According to MN12-SX, CaSc2O4 [Pnma, #62] ([100], [010] shear strain component = +1.8%) has a theoretical band gap of 5.47 eV.